{"formula": "In4AgNi", "sg": "No. 123", "case": "pressure: 1.5 GPa", "xc": "PET-OMat-S (machine-learned potential)", "atomic volume [Å³ per atom]": 22}
{"formula": "Al2MgTe4", "sg": "No. 166", "xc": "rev-vdW-DF2", "effective mass of electrons [m_e]": 0.14}
{"formula": "AlCu", "sg": "No. 221", "case": "(001) biaxial strain, ε = +0.8%", "xc": "DFT (r2SCAN)", "remark": "doubtful: the k-mesh, or the interpolation on it, may be too coarse", "crystal density [g/cm³]": 5.875, "average nearest-neighbour interatomic distance [Å]": 2.553, "minimum first-shell coordination distance d_min of Cu [Å]": 2.553, "distance from Cu to its farthest first-shell neighbor [Å]": 2.553, "(001) out-of-plane strain [%]": -2.579, "observed": "unstrained AlCu (η, C2/m): density = 5.31 g/cm³"}
{"formula": "rutile SnO2", "sg": "P42/mnm", "case": "-0.75% biaxial strain in the (100) plane", "xc": "vdW-DF-C09", "calculated band gap [eV]": 0.5, "observed": "SnO2 (P42/mnm): band gap = 3.6 eV (n-type)"}